Calculated properties

PBE0-D3(BJ)//ωB97X-D3(BJ) predicts that the reactant complex of the gas-phase silylation Cu(Me-amd) + SiH4 → Cu(SiH3) + HMe-amd (singlet; HMe-amd: N,N'-dimethylacetamidine, Me-amd: N,N'-dimethylacetamidinate) (remark: not checked against measurements) has an enthalpy relative to the separated reactants at 298 K of -99.9 kJ mol⁻¹.

transition-state theory on optB88-vdW//r²SCAN+rVV10 gives the reaction Hf(NEtMe)4 → Hf(NEtMe)3* + NEtMe* (Hf(NEtMe)4 = tetrakis(ethylmethylamido)hafnium) on Pt(111) (clean surface) (1.07 nm² periodic slab, gas held at 10 Pa) (remark: r2SCAN+rVV10 missed its lab check on sticking probabilities; crowded by its periodic images; its electronic state is in doubt; the product can fall back, so it assumes a further step that takes 1 s; the saddle may be that of another motion) a common logarithm of the net per-site reaction rate in s⁻¹ at 150 °C, competition from other reactions ignored of -1.2, a common logarithm of the net per-site reaction rate in s⁻¹ at 250 °C, competition from other reactions ignored of -0.9, a common logarithm of the net per-site reaction rate in s⁻¹ at 350 °C, competition from other reactions ignored of -0.6 and a common logarithm of the net per-site reaction rate in s⁻¹ at 450 °C, competition from other reactions ignored of -0.4.

ωB97M-V//ωB97X-D3(BJ) predicts that IrCl(PF3)⁻(g) → Ir(PF3)(g) + Cl⁻(g) (remark: not checked against measurements) has an energy change on dissociation at 0 K of 3.19 eV.

PBE0-D3(BJ)//ωB97X-D3(BJ) gives the AlCl3·CH3CH(CH3)OH adduct preceding gas-phase protolysis to Al(CH3CH(CH3)O)Cl2 and HCl (singlet state) (remark: not checked against measurements) an enthalpy relative to the separated reactants at 298 K of -141.7 kJ mol⁻¹.